DFT results

Q: What does DFT-PBEsol give for CaLaZn (I4mm) (-0.8% [100] uniaxial strain)?
A: The theoretical band gap is 0.00 eV.